{"compound": "bare tungsten(110)", "system": "reaction Hf(NEtMe)4 → C12H31HfN4* + H* (by C-H scission; Hf(NEtMe)4 = tetrakis(ethylmethylamido)hafnium) at a full inhibitor layer of acetylacetone (enol) (bound by Hacac → C5H7O2* + ½ H2; 2.7 per nm²), less one molecule per cell,, supercell area of 1.48 nm²", "method": "rev-vdW-DF2//r²SCAN+rVV10", "remark": "not checked against measurements; other bonds change too", "reaction energy to the adsorbed products, relative to the separated reactants [eV]": -1.15}
{"compound": "gaseous Ni(NH2NH)Cl", "method": "PW6B95-D3(BJ)//ωB97X-D3(BJ)", "remark": "a ground state's spin is unsure", "singlet–triplet gap (E_S − E_T) [kJ mol⁻¹]": 3.4}